Compound & Symmetry & Theory & Result \\
\hline
Ge2Bi2Se5 & P-3m1 & LDA & elastic constant C13 35.79 GPa; elastic constant C33 69.72 GPa; elastic constant C44 45.79 GPa; Poisson's ratio (Hill average) 0.232 \\
NaLi$_{2}$LaP$_{2}$ & P-3m1, no. 164 & PBEsol & elastic constant C13 26.11 GPa; elastic constant C33 83.21 GPa; elastic constant C44 49.06 GPa; Poisson's ratio (Hill average) 0.173; longitudinal speed of sound in a polycrystal 5.657 km/s; transverse speed of sound in a polycrystal 3.558 km/s \\
TaTi$_{2}$O$_{6}$ & P4$_{2}$/mnm, no. 136 & PBEsol & elastic constant C13 154.5 GPa; elastic constant C33 417.1 GPa; elastic constant C44 105.2 GPa; largest spin moment on one atom 0.269 μB; Poisson's ratio (Hill average) 0.301 \\
SrPtGa & P-6m2, no. 187 & PBEsol & elastic constant C13 43.50 GPa; elastic constant C33 62.52 GPa; elastic constant C44 24.08 GPa; Poisson's ratio (Hill average) 0.369; longitudinal speed of sound in a polycrystal 3.352 km/s; transverse speed of sound in a polycrystal 1.525 km/s \\
MnFe$_{2}$Ni$_{3}$ & P4/nmm, no. 129 & PBEsol & elastic constant C13 140.8 GPa; elastic constant C33 336.3 GPa; elastic constant C44 144.8 GPa; largest spin moment on one atom 2.518 μB; Poisson's ratio (Hill average) 0.272 \\
FePt$_{4}$ & I4/m, no. 87 & PBEsol & elastic constant C13 224.8 GPa; elastic constant C33 326.4 GPa; elastic constant C44 119.4 GPa; largest spin moment on one atom 3.100 μB; Poisson's ratio (Hill average) 0.351; longitudinal speed of sound in a polycrystal 4.418 km/s \\
La2Fe3 & P-3m1 & PBEsol & elastic constant C13 10.44 GPa; elastic constant C33 27.32 GPa; elastic constant C44 5.50 GPa; largest spin moment on one atom 1.644 μB; Poisson's ratio (Hill average) 0.287 \\
CrPt$_{2}$Ni & P4/mmm, no. 123 & PBEsol & elastic constant C13 185.4 GPa; elastic constant C33 354.7 GPa; elastic constant C44 143.4 GPa; largest spin moment on one atom 2.526 μB; Poisson's ratio (Hill average) 0.291 \\
NiAgCu$_{4}$ & P-3m1, no. 164 & PBEsol & elastic constant C13 102.6 GPa; elastic constant C33 272.2 GPa; elastic constant C44 45.34 GPa; largest spin moment on one atom 0.225 μB; Poisson's ratio (Hill average) 0.343; longitudinal speed of sound in a polycrystal 5.012 km/s \\
ZrIr$_{2}$In & I4/mmm, no. 139 & PBEsol & elastic constant C13 175.4 GPa; elastic constant C33 327.5 GPa; elastic constant C44 109.6 GPa; Poisson's ratio (Hill average) 0.308; longitudinal speed of sound in a polycrystal 4.842 km/s; transverse speed of sound in a polycrystal 2.551 km/s \\
ordered Mg$_{0.25}$Zn$_{0.75}$Se$_{0.75}$Te$_{0.25}$ & R3m, no. 160 & PBEsol & elastic constant C13 34.03 GPa; elastic constant C33 99.08 GPa; elastic constant C44 16.61 GPa; Poisson's ratio (Hill average) 0.327; longitudinal speed of sound in a polycrystal 4.137 km/s; transverse speed of sound in a polycrystal 2.099 km/s \\
SbAt$_{3}$ & R-3, no. 148 & rVV10 & elastic constant C13 11.15 GPa; elastic constant C33 26.20 GPa; elastic constant C44 7.90 GPa; Poisson's ratio (Hill average) 0.294 \\
FeRh4ZnIn2 & P4/mmm & PBEsol & elastic constant C13 158.6 GPa; elastic constant C33 261.4 GPa; elastic constant C44 95.45 GPa; largest spin moment on one atom 3.286 μB; Poisson's ratio (Hill average) 0.330 \\
PdNi$_{5}$ & P-6m2, no. 187 & PBEsol & elastic constant C13 149.7 GPa; elastic constant C33 355.8 GPa; elastic constant C44 58.54 GPa; largest spin moment on one atom 0.717 μB; Poisson's ratio (Hill average) 0.342; longitudinal speed of sound in a polycrystal 5.729 km/s \\
Mn$_{2}$Te$_{3}$ & P6$_{3}$/mcm, no. 193 & PBEsol & elastic constant C13 20.54 GPa; elastic constant C33 84.00 GPa; elastic constant C44 39.58 GPa; largest spin moment on one atom 3.059 μB; longitudinal speed of sound in a polycrystal 3.363 km/s; transverse speed of sound in a polycrystal 2.128 km/s \\
K$_{2}$SrSnBr$_{6}$ & R3, no. 146 & PBEsol & elastic constant C13 15.77 GPa; elastic constant C33 20.09 GPa; elastic constant C44 7.55 GPa; Poisson's ratio (Hill average) 0.366 \\